Simulation summary

| Formula | Space group | Case | Method | Result |
|---|---|---|---|---|
| hexagonal vanadium disilicide | - | - | PBEsol | density of states within about 0.2 eV of the Fermi energy 0.587 states/eV per atom; relative energy vs. the P6422 polymorph 0.00 meV atom⁻¹ |
| SnHgAgCuS4 | I-4 | +0.75% biaxial strain in the (001) plane | PBEsol | mean atomic volume 22 Å³/atom |
| Al2ScYN4 | C2/m | +2.4% biaxial strain in the (010) plane | HSE06 | theoretical energy band gap 1.9 eV |
| Au2Cs6IBr3 | C2 | - | DD-r²SCANH | theoretical energy band gap 5.1 eV |